Computed values

MgCdSSe (#156), (11-20) surface, d_slab = 12.5 Å / RPBE+D3 / ionization energy 5.86 eV
InB3P2Sb2 (#160), (11-20) surface, d_slab = 9.3 Å / r²SCAN / ionization energy 4.90 eV
InSbSe3 (#160), sheet, 2 layers thick / PBE+D3(BJ) (remark: doubtful) / ionization energy 4.92 eV
WMoTe4 (Cm), sheet, 1 layer / HSE06 / ionization energy 5.09 eV
indium monosulfide (#194), sheet, 2 layers thick / HSE06@PBE / ionization energy 6.58 eV
hexagonal tungsten trioxide (#191), (11-20) surface, d_slab = 8.6 Å / GGA-PBEsol / ionization energy 6.87 eV
BiSbSe2Te (R3m), sheet, 1 layer / PBEsol+D3(BJ) / ionization energy 5.49 eV
Cd2SeTe (#156), (11-20) surface, d_slab = 8.9 Å / r²SCAN / ionization energy 5.85 eV